According to r²SCAN+rVV10, an isolated Pt adatom at the B-type step (triangular microfacet) on Cu(111) (remark: this method missed its lab check on metal adatoms; the adatom is metastable, as it's lower once it enters or rearranges the surface) has an adsorption energy at the base of the step, with respect to an isolated atom (negative means binding) of -5.875 eV.